Calculated properties

LuScTa2O8 in P2
functional: r²SCAN
average volume per atom: 12.0 A^3/atom

orthorhombic Ir2Ga in #62
functional: r2SCANh
average volume per atom: 14.0 A^3/atom

Ba7CaW16O48(TeO3)8 in Cm
functional: r²SCAN
average volume per atom: 14.8 A^3/atom

cubic PtSnSi in #216
functional: r²SCAN
average volume per atom: 19.5 A^3/atom